amorphous indium gallium zinc oxide with an atomic ratio of In:Ga:Zn = 2:1:2, O atom (bonded to 3 In at 2.08 to 2.11 Å), melt-quench model no. 2, without defects by HSE06 on r2SCAN geometries (remark: such values missed their lab check; a learned potential made the glass; the sign means little, as η is near 1) → ¹⁷O quadrupolar coupling constant C_Q -4.00 MHz
amorphous indium gallium zinc oxide with an atomic ratio of In:Ga:Zn = 4:1:1, O atom (neighbours Ga at 1.84 Å (which has 4 O), In at 2.08 Å (5 O), In at 2.14 Å (5 O), Zn at 2.32 Å (5 O); 2.85 Å from the defect) at an O vacancy holding two H (charge 0; as two H on metals; the missing O was bonded to 2 In, 1 Ga and 1 Zn; nearest metals Ga at 2.0 Å, In at 2.4 Å, Zn at 2.4 Å, In at 2.5 Å and In at 3.2 Å) by HSE06 on r2SCAN geometries (remark: such values missed their lab check; a learned potential made the glass) → ¹⁷O quadrupolar coupling constant C_Q -3.68 MHz, EFG asymmetry parameter η 0.60